DFT results

Within DFT-r2SCAN, Cs2NaGdCl6 [Fm-3m] is found to have a modulus of elasticity in shear of 12 GPa and a Young modulus of 31 GPa.